According to r²SCAN+rVV10, rhombohedral Sc3Hf4N8 in R-3m has a magnetic moment per atom of 0.00 μB/atom.